MoNiSi (F-43m); PBE; volume: 14.7 Å^3/atom
Fe2NF2Cl (Pmmm); PBEsol (remark: not the ground state); net magnetization: 0.70 μ_B/atom